Simulation summary

[DFT-PBEsol] perovskite SrTiO3:Ba (4 Ba_Sr per 8 f.u.), one quasi-random cell, (001) film at -3% biaxial strain, space group P42mc, pseudocubic axes a ≤ b, single domain at 0 K and fixed strain (remark: the same calculation in r2SCAN+rVV10 missed its lab check; for one orientation of the dopants; the cell is polar, so this may be a frozen ferroelectric's response; omits the quantum motion that keeps real SrTiO3 non-polar): relative permittivity normal to the film between −1 and +1 MV/cm = 23.0, through-thickness polarization induced by a 1 MV/cm field (polarity with the weaker response) = 1.90 μC cm⁻², capacitive energy density at 1 MV/cm (E ⊥ film plane, stiffer bias direction) = 0.94 J/cm³
[one-shot HSE06 on r²SCAN+rVV10 orbitals and geometries] t-HfO2 (100) slab in vacuum (P42/nmc, 8 cation layers), hkl in the 3.6 × 3.6 × 5.2 Å cell setting, O → 2 F substitution at a coverage of 2 per 37 Å² on each surface (remark: not checked against measurements; it may have no barrier to the lower form; only metastable; the k-mesh can miss a band edge): EA (bulk band edge, mean of both faces) = 4.34 eV